compound	symmetry	functional	lightness (L*)	a*	b*	CIELAB chroma
orthorhombic CoSi2	#64	r2SCAN	66	3	-2	3